Simulation summary

[r²SCAN] InGaZnO4 in a low-density amorphous state at 4.75 g/cm³, O atom (of a hydroxyl; neighbours Ga at 1.97 Å (which has 4 O), In at 2.14 Å (5 O), Zn at 2.47 Å (4 O); H at 0.981 Å; 0.98 Å from the defect) at interstitial H (charge +1; as a hydroxyl; nearest metals Ga at 2.4 Å, In at 2.7 Å, Zn at 2.9 Å, In at 2.9 Å and Zn at 3.2 Å) (remark: not checked against measurements; a learned potential made the glass; without the cell's charged background, about 0.2 eV higher per unit of positive charge; with the core hole its sign may differ): ΔEB(O 1s, initial state) with respect to the pristine-film O average = 1.40 eV, O 1s binding energy shift without final-state effects, relative to the same atom in the absence of the defect = 1.93 eV